First-principles data

Compound & Space group & System & Theory & Remark & A$_{iso}$(³¹P) [MHz] & Axial hyperfine parameter b of phosphorus-31 (with A∥ = a + 2b) [MHz] \\
\hline
zinc-blende GaP & F-43m & Ta on Ga's site, charge 0, spin 1, about Td symmetry, nucleus: P with 4 Ga at 2.35 to 2.36 Å, 5.96 Å from the atom with the most spin, mean of 12 alike & r2SCAN on HSE06 geometries & the isotropic part lacks core polarization & 6.49 & 0.82 \\
zinc-blende InP & - & O–Si complex (O$_{\mathrm{P}}$–Si$_{\mathrm{In}}$), charge +1, spin 1/2, about Cs symmetry, nucleus: P with 4 In at 2.54 to 2.57 Å, 2.54 Å from the atom with the most spin, mean of 2 alike & r2SCAN on HSE06 geometries & this charge is never the stable one; the isotropic part lacks core polarization & 78.5 & 16.2 \\